Computed values

Task: estimate the r²SCAN+rVV10 result for a C atom (in C8H20MoN3; bonded to 3 H and C; one of 6 alike) of the adsorbed product of the step O-Mo(NtBu)2(NMe2)* + NH3 → O-Mo(NtBu)2(NH2)* + HNMe2 (earlier: Mo(NtBu)2(NMe2)2 binds at O-H and loses NMe2 as HNMe2) on OH-terminated α-cristobalite SiO2(101) bearing 4.9 single Si–OH groups per square nanometer (areal coverage of 0.61 per square nanometer) (remark: the product may have lower forms).
Answer: d(C–H) 1.09 Å, C–C bond length 1.53 Å and z coordinate relative to the highest non-hydrogen atom of the slab without adsorbate 2.0 Å